Calculated properties

formula & symmetry & functional & result \\
\hline
NaV2AsO8 & No. 12 & DFT-r2SCAN & O 2p electron count per atom (filled states) 4.8; VBM-referenced center of mass of the occupied O 2p partial DOS -2.40 eV \\
W$_{6}$SrS$_{8}$ & R$\bar{3}$, No. 148 & DFT-r2SCAN & unscreened plasma energy of the conduction electrons 1.34 eV; minimum unscreened plasma energy over polarizations 1.28 eV; ħω of the lowest plasmon 19.87 eV; solar absorptance at zero transmittance 67 %; T$_{lum}$ (film thickness 10 nm) 42 %; energy width ΔE of the hyperbolic window 0.00 eV \\
CrSrSeO$_{6}$ & C2, No. 5 & DFT-HSE06 & calculated energy gap 2.88 eV \\
InZn$_{4}$Ba$_{2}$Si$_{3}$ & P$\bar{4}$m2, No. 115 & DFT-r2SCAN & ρ × λ (worst axis) 156 ×10⁻¹⁶ Ω m² \\
Zn$_{5}$Ir$_{5}$La$_{2}$ & Pmmm, No. 47 & DFT-r2SCAN & calculated band gap in the presence of spin-orbit coupling 0.00 eV \\
Tl2Cu2ZrSe4 & C2/m & r2SCAN shifted to the HSE06 gap & long-wavelength refractive index 3.34; electronic part of the relative permittivity (ε$_{el}$) 11.1; RI at 589 nm 4.54; long-wavelength birefringence 0.359; double refraction for 589 nm light 1.834; direct absorption onset at α = 1 μm⁻¹ 0.79 eV \\
Ga$_{2}$GeSe$_{6}$ & C2/c, No. 15 & r2SCAN+rVV10 shifted to the HSE06 gap & calculated E$_{onset}$ − E$_{g}$ 0.09 eV; direct absorption onset at α = 10 μm⁻¹ 2.82 eV; α at 589 nm (direct transitions only) 0.00 per μm; photovoltaic efficiency limit of a 0.5 μm film from direct optical transitions 13.3 % \\
Mn$_{8}$VHf$_{3}$ & Cm, No. 8 & DFT-r2SCAN & μ$_{0M}$ 0.28 T; spin polarization ratio at the Fermi level 24 % \\
In$_{2}$Cu$_{2}$PdIrTi$_{2}$ & P$\bar{4}$m2, No. 115 & DFT-r2SCAN & Cu 3d electron count per atom (filled states) 9.7; occupied Cu 3d band center relative to the Fermi level -3.28 eV; In 5s electron count per atom (filled states) 1.2; occupied In 5s band center relative to the Fermi level -6.78 eV; In 5p electron count per atom (filled states) 2.7; occupied In 5p band center relative to the Fermi level -3.42 eV \\
TaLaSi$_{3}$ & P6$_{3}$/mmc, No. 194 & DFT-r2SCAN & G 82.8 GPa; modulus of elasticity 204 GPa; negative ratio of transverse to axial strain 0.23; calculated density 6.92 g/cm3; B 126 GPa; A$_{U}$ 0.02 \\
LaAg2Al4Si & P4/nmm & DFT-r2SCAN & reflectivity at 450 nm 54 %; reflectivity at 550 nm 54 %; reflectivity at 633 nm 52 %; reflectivity at 650 nm 53 % \\
C$_{10}$H$_{10}$N$_{4}$O$_{2}$ & P$\bar{1}$, No. 2 & r2SCAN+rVV10 & V/N 9.2 Å^3/atom \\
PbTlBr$_{3}$ & R3c, No. 161 & r2SCAN+rVV10 & CBM effective mass 1.00 m_0 \\
GaNiMg & Imma, No. 74 & DFT-r2SCAN & real dielectric function ε$_{1}$(633 nm) -7.4; imaginary permittivity ε″ at 633 nm 17 \\
UPbLiCl$_{6}$ & P$\bar{3}$1c, No. 163 & r2SCAN+U & V$_{zz}$(Li) -0.018 ×10²¹ V/m²; EFG asymmetry parameter η at the Li site 0.00; absolute value of eQV_zz/h at the lithium nucleus 0.018 MHz; position of the highest-frequency peak in the lithium NQR spectrum 0.009 MHz; V$_{zz}$(Pb) -0.19 ×10²¹ V/m²; EFG asymmetry parameter η at the Pb site 0.00 \\
Sn$_{2}$Ni$_{2}$Nd & I4/mmm, No. 139 & DFT-r2SCAN & average atomic basin volume of neodymium from Bader analysis 21.3 Å^3; average atomic basin volume of nickel from Bader analysis 16.2 Å^3; average atomic basin volume of tin from Bader analysis 23.7 Å^3 \\